Calculated properties

Compound, Space group, Method, Remark, Result
Ga2 Mg2 S5, P-3m1, r²SCAN with spin–orbit coupling, -, undoped Seebeck coefficient (900 K) -794 μV/K
Bi1 Cu1 O1 Se1, P4/nmm, r²SCAN with spin–orbit coupling, "The undoped crystal's own electrons and holes change the coefficient by 10 μV/K or more up to 10¹⁸ per cm³ at 300 K, up to 10²⁰ at 600 K and up to 10²⁰ at 900 K, and the second set's often at heavier doping and lower temperature too. Those values, of which some even have their sign reversed, hang on the gap, and on giving electrons and holes the same relaxation time. r2SCAN usually makes a gap too narrow. HSE06 gives these bands a gap of 0.72 eV", "undoped Seebeck coefficient (c, 900 K) -77 μV/K"
3R-Ta2CS2, -, r²SCAN with spin–orbit coupling, "The undoped crystal's own electrons and holes change the coefficient by 10 μV/K or more up to 10²¹ per cm³ at 300 K, up to 10²¹ at 600 K and up to 10²¹ at 900 K, and the second set's often at heavier doping and lower temperature too. Those values, of which some even have their sign reversed, hang on the overlap, and on giving electrons and holes the same relaxation time. r2SCAN can close a real gap", "undoped Seebeck coefficient (c, 300 K) 6 μV/K; undoped Seebeck coefficient (c, 900 K) 15 μV/K"
N5 Na1 Ta3, Cmcm, HSE06 with spin–orbit coupling, -, "undoped Seebeck coefficient (c, 300 K) 2 μV/K; undoped Seebeck coefficient (c, 600 K) -2 μV/K; undoped Seebeck coefficient (c, 900 K) -8 μV/K"
Bi1 Se3 Y1, P21/m, r²SCAN with spin–orbit coupling, "The undoped crystal's own electrons and holes change the coefficient by 10 μV/K or more up to 10¹⁸ per cm³ at 900 K, and the second set's often at heavier doping and lower temperature too. Those values hang on the gap, and on giving electrons and holes the same relaxation time. r2SCAN usually makes a gap too narrow. HSE06 gives these bands a gap of 1.04 eV", "undoped Seebeck coefficient (second, 900 K) 1 μV/K"
Al4 As4 Se1 Zn1, R3m, HSE06 with spin–orbit coupling, -, undoped Seebeck coefficient (900 K) -549 μV/K
ordered MgTe0.25Se0.75, R3m, r²SCAN with spin–orbit coupling, -, "undoped Seebeck coefficient (a, 900 K) -399 μV/K; undoped Seebeck coefficient (c, 900 K) -1221 μV/K"
fibrous red P, P-1, r²SCAN with spin–orbit coupling, -, "undoped Seebeck coefficient (best conducting, 900 K) -458 μV/K; undoped Seebeck coefficient (third, 900 K) 542 μV/K"
SnI2, C2/m, HSE06 with spin–orbit coupling, -, "undoped Seebeck coefficient (best conducting, 900 K) -560 μV/K; undoped Seebeck coefficient (second, 900 K) -152 μV/K; undoped Seebeck coefficient (third, 900 K) -387 μV/K"
Ag1 Cu1 La2 O2 S2, P-4m2, r²SCAN with spin–orbit coupling, -, undoped Seebeck coefficient (900 K) -568 μV/K
Ga1 P3 Sr3, Cmce, HSE06 with spin–orbit coupling, -, "undoped Seebeck coefficient (a, 600 K) -494 μV/K; undoped Seebeck coefficient (b, 600 K) -395 μV/K; undoped Seebeck coefficient (c, 600 K) -201 μV/K"
ordered Bi2Te1.5S1.5, R3m, r²SCAN with spin–orbit coupling, "The undoped crystal's own electrons and holes change the coefficient by 10 μV/K or more up to 10¹⁹ per cm³ at 300 K, up to 10²⁰ at 600 K and up to 10²⁰ at 900 K, and the second set's often at heavier doping and lower temperature too. Those values, of which some even have their sign reversed, hang on the gap, and on giving electrons and holes the same relaxation time. r2SCAN usually makes a gap too narrow. HSE06 gives these bands a gap of 0.03 eV", "undoped Seebeck coefficient (a, 300 K) 15 μV/K; undoped Seebeck coefficient (a, 600 K) 1 μV/K; undoped Seebeck coefficient (a, 900 K) -17 μV/K; undoped Seebeck coefficient (c, 300 K) 13 μV/K; undoped Seebeck coefficient (c, 600 K) 123 μV/K; undoped Seebeck coefficient (c, 900 K) 186 μV/K"
Ge3 Se1 Te2, Pmmn, HSE06 with spin–orbit coupling, -, undoped Seebeck coefficient (600 K) 128 μV/K
Zr2TeS3, C2/m, r²SCAN with spin–orbit coupling, "The undoped crystal's own electrons and holes change the coefficient by 10 μV/K or more up to 10¹⁹ per cm³ at 300 K, up to 10²⁰ at 600 K and up to 10²⁰ at 900 K, and the second set's often at heavier doping and lower temperature too. Those values hang on the gap, and on giving electrons and holes the same relaxation time. r2SCAN usually makes a gap too narrow. HSE06 gives these bands a gap of 0.39 eV", "undoped Seebeck coefficient (second, 300 K) -1 μV/K"
ordered HgTe0.8Se0.2, R3m, r²SCAN with spin–orbit coupling, "The undoped crystal's own electrons and holes change the coefficient by 10 μV/K or more up to 10¹⁹ per cm³ at 300 K, up to 10²⁰ at 600 K and up to 10²⁰ at 900 K, and the second set's often at heavier doping and lower temperature too. Those values, of which some even have their sign reversed, hang on the overlap, and on giving electrons and holes the same relaxation time. r2SCAN can close a real gap. HSE06 gives these bands no gap", "undoped Seebeck coefficient (c, 300 K) -94 μV/K; undoped Seebeck coefficient (c, 600 K) -45 μV/K; undoped Seebeck coefficient (c, 900 K) -5 μV/K"
Be1 Cd1 Te2, Pmn21, HSE06 with spin–orbit coupling, -, undoped Seebeck coefficient (900 K) -221 μV/K